Calculated properties

Q: What does r²SCAN+rVV10 give for the reaction As-As + HCl → As-Cl + H-As of one molecule with one As-As bond in amorphous As2Se3 network (at one typical 2.52 Å bond, attacked As bonded to 2 Se and 1 As, leaving As bonded to 2 Se and 1 As at 93° and 106° to the bond) (remark: barely checked against measurements; a learned potential made the glass; other bonds change too; probably about 0.2 eV too low, to judge by coupled cluster on molecules; the highest of 4 saddles)?
A: The E(TS) − E(free molecule) − E(empty glass) is 1.48 eV and the ETS − E(lowest state of the molecule beside the bond) is 1.74 eV.

Task: estimate the r²SCAN+rVV10 result for the reaction Si-Si + HCl → Si-Cl + H-Si of one molecule with one Si-Si bond in amorphous silicon nitride with excess silicon and 13 at.% incorporated H (SiN:H, simulated as Si52N56H16) (one bond, 2.43 Å, low-TS site, attacked Si: 3 N, 1 Si, leaving Si: 1 H, 2 N, 1 Si, at 106°, 110° and 117° to the bond) (remark: barely checked against measurements; the glass is a bond-switching model; probably about 0.2 eV too low, to judge by coupled cluster on molecules; the highest of 2 saddles; the attacked bond doesn't fully break; a higher saddle may lie on the way).
Answer: E(TS) − E(free molecule) − E(empty glass) 0.78 eV and ETS − E(lowest state of the molecule beside the bond) 1.24 eV